Simulation summary

NbRhPt4 (C2/m) / DFT-r2SCAN / density of states at the Fermi level 0.85 per eV per atom
Ca2IrPdAl4 (Amm2) / DFT-r2SCAN / ρλ along the worst axis 24.9 ×10⁻¹⁶ Ω m²
CdPdRh2O6 (Cmmm) / DFT-r2SCAN / plasma energy ħω_p 2.02 eV / square root of the mean-square Fermi velocity 2.02 ×10⁵ m/s / ρλ 27.2 ×10⁻¹⁶ Ω m² / ħω_p,min 1.21 eV / ħω_p (max) 2.35 eV / ρ_0λ along the best axis 18.7 ×10⁻¹⁶ Ω m²
C18H8Ag3N3O3 (C2/c) / r2SCAN+rVV10 / VB1–VB2 splitting 0.13 eV
FeRu2O6 (P42/mnm) / DFT-HSE06 / theoretical band gap 0.30 eV
ZnTiW(PO4)3 (R3c) / r2SCAN+U / pressure derivative of the band gap -0.9 meV/GPa / theoretical slope of E_g versus the natural logarithm of volume 0.12 eV / theoretical logarithmic volume derivative of the minimum direct bandgap 0.12 eV / slope of ln(magnetic moment) vs. ln(volume) 0.10 / modulus of hydrostatic compression 135 GPa
C16H14Cu2I2S2 (P-1) / r2SCAN+rVV10 / B_0 13 GPa
Sr2Mg3AgSn4 (P-4m2) / DFT-r2SCAN / theoretical band gap with SOC 0.00 eV
AuGaS2 (Cc) / r2SCAN shifted to the HSE06 gap / RI at 589 nm (along b) 2.74 / index of refraction at 589 nm for light polarized 20° from the c-axis 2.76 / refractive index for 589 nm light polarised at an angle of 21° to the a-axis 2.86
CrZrSe4 (P2/m) / r2SCAN+rVV10 / elastic modulus c46 4.7 GPa
Ti3IrO (I4/mcm) / DFT-r2SCAN / shortest Ti–O bond length 2.05 Å / shortest Ti–Ir bond length 2.61 Å
Ba3Mo2O2(PO4)4 (P-1) / r2SCAN+U / average Bader charge of Ba 1.71 e / average Bader charge of Mo 2.72 e / average Bader charge of P 3.87 e / average Bader charge of O -1.45 e
La2Pd2Ga3 (C2/m) / DFT-r2SCAN / density of states at the Fermi level 0.48 per eV per atom
Sn2Sb2Te5 (P-3m1) / r2SCAN+rVV10 / Pugh's ratio B/G 1.50 / v_l 3.25 km/s / S-wave velocity V_S 1.93 km/s / mean acoustic wave velocity 2.14 km/s / T_D 200 K / minimal lattice thermal conductivity (k_min) 0.39 W/(m K)
AcPuO5 (Immm) / DFT-r2SCAN / formation energy -2.90 eV/atom
KCmSiSe4 (P21) / r2SCAN+rVV10 / effective mass of electrons 19.00 m_e